Crystal; System; Theory; Remark; Surface stress along the cell's 5.81 Å edge (positive if tensile) [N/m]; Surface stress perpendicular to the cell's 5.81 Å edge (positive if tensile) [N/m]; Magnitude of the shear surface stress along the cell's 5.81 Å edge [N/m]
β-Ga2O3 film (C2/m phase, (010) orientation, free-standing, 9 cation layers); indexing cell: 12.2 × 3.0 × 5.8 Å, adsorbates: none; r2SCAN+rVV10; not checked against measurements; -0.25; 2.49; 0.52
substrate-free film with 6 layers of cations cut parallel to (-201) from a theta-phase Al2O3 crystal (C2/m); indexed with a = 11.8 Å, b = 2.9 Å, c = 5.6 Å, (2×1) slab, each surface with 4 adsorbed H2O per 41 Å²; r2SCAN+rVV10; not checked against measurements; 0.31; 0.44; 0.02